Calculated properties

3C-SiC (space group F-43m, no. 216), Co incorporated on the Si sublattice (CoSi), 3C polytype, charge -1, spin 2, about D2d symmetry, nucleus: Si with 4 C at 1.85 to 1.90 Å, 3.07 Å from the atom with the most spin, mean of 4 alike by HSE (remark: the isotropic part lacks core polarization) → isotropic ²⁹Si hyperfine coupling a -4.64 MHz, axial ²⁹Si hyperfine coupling b (A∥ = a + 2b) -0.71 MHz